formula	symmetry	method	result	measured
CdO (cadmium oxide)	F4̄3m, no. 216	B3LYP	computed energy gap 1.16 eV	CdO (Fm-3m): optical gap 2.3 eV (undoped)
Y₄O₃S₃	P2/m, no. 10	DFT (PBEsol)	average electron effective mass 0.33 m₀	-